r²SCAN predicts that Ca2TiSnO6 in P4/mmm (at 9 GPa) has a length of lattice vector a of 3.891 Å, a unit-cell edge length c of 7.755 Å, a D<sub>calc</sub> of 4.847 g/cm3, an average nearest-neighbor distance of 2.072 Å, a min. Sn–1NN distance of 1.946 Å and a longest Sn–neighbour distance in the first coordination sphere of 2.002 Å.
PBEsol gives CrFeAl<sub>2</sub>Ge<sub>2</sub> in P-4m2 a length of lattice vector a of 3.891 Å, a unit-cell edge length c of 5.747 Å, a D<sub>calc</sub> of 5.860 g/cm3, an average nearest-neighbor distance of 2.501 Å, a min. Al–1NN distance of 2.531 Å and a longest Al–neighbour distance in the first coordination sphere of 2.754 Å.
PBEsol gives CuBiSe<sub>2</sub> in R3m a length of lattice vector a of 4.074 Å, a unit-cell edge length c of 21.63 Å, a D<sub>calc</sub> of 6.899 g/cm3 and an average nearest-neighbor distance of 2.516 Å.
PBE+D3(BJ) gives In<sub>3</sub>GaSe<sub>4</sub> in P3m1 (-0.5% uniaxial strain parallel to [1-100]) a length of lattice vector a of 3.949 Å, a unit-cell edge length c of 16.62 Å, a D<sub>calc</sub> of 5.385 g/cm3, an average nearest-neighbor distance of 2.613 Å, a min. In–1NN distance of 2.626 Å and a longest In–neighbour distance in the first coordination sphere of 2.789 Å.